Calculated properties

compound, space group, functional, frequency of the lowest Γ-point optical mode (negative values denote imaginary frequencies) [cm-1]
Mg₂Ge₂N₃Cl₃, R3, PET-OMAD-S (machine-learned potential), 83.74